Computed values

[SCAN+rVV10] Ba2AuS3 (C2/m), Bi substituting for Au, 1 in 5 (remark: doubtful: it includes the strain energy of another functional's geometry): substitutional energy = 0.58 eV
[DFT (LDA)] TiCoScSi2 (C2/m), Fe(Co), substitution level 1/6 (remark: doubtful: it includes the strain energy of another functional's geometry): substitutional energy = 0.31 eV
[r2SCAN+D3(BJ)] ScSe2, Zr substituting for Sc in a sheet, 1 in 12 (remark: doubtful: it includes the strain energy of another functional's geometry): substitutional energy = 0.72 eV
[DFT-HSE06] Y3AsTe2 (P-3m1), Zr(Y) (next to 3 As and 3 Te), substitution level 1/12 (remark: doubtful: it includes the strain energy of another functional's geometry): substitutional energy = 1.64 eV
[DFT-r2SCAN] Cd6STe5 (C222), Se(Te) (site 1 of 3), substitution level 1/20: substitutional energy = -0.33 eV
[MACE-MPA-0 (machine-learned potential)] Ni2PdCo (P-6m2), Fe(Pd), substitution level 1/9: substitutional energy = -0.41 eV
[r2SCAN-L] ZrSc2YSb2 (I4mm), Nb(Zr), substitution level 1/5: substitutional energy = 1.35 eV
[GAM] Ni5Pt2Co2Mn3 (Pm), Ag(Pt) (next to 4 Co, 4 Mn, 2 Ni and 2 Pt), substitution level 1/4 (remark: doubtful: it includes the strain energy of another functional's geometry): substitutional energy = 1.30 eV
[BEEF-vdW] TiZrMg2N4 (P2/m), Si(N) (next to 3 Mg, 1 Ti and 2 Zr), substitution level 1/16: substitutional energy = 6.40 eV
[PET-OMAD-S (machine-learned potential)] ZrTi2PtSi4 (Pm), Au substituting for Pt, 1 in 4: substitutional energy = 1.30 eV
[N12] InCuPdRh (F-43m), Ru(Rh), substitution level 1/8 (remark: doubtful): substitutional energy = 1.38 eV
[AM05] MgAg2SiS4 (I-42m), Ga substituting for Si, 1 in 4 (remark: doubtful: it includes the strain energy of another functional's geometry): substitutional energy = 0.77 eV